Computed values

According to r2SCAN+rVV10, a free-standing (-111) film of 6 cation layers cut from monoclinic (P21/c) Hf0.5Zr0.5O2 (Hf and Zr in alternate planes, bare, doped with 1 Ge for Hf per 44 Å² cell, dopants in the middle layers) (remark: not checked against measurements; the k-mesh can miss a band edge) has an ionisation energy (mean of both faces) of 6.83 eV, an electron affinity (mean of both faces) of 3.15 eV and a calculated band gap (counting any surface states) of 3.7 eV.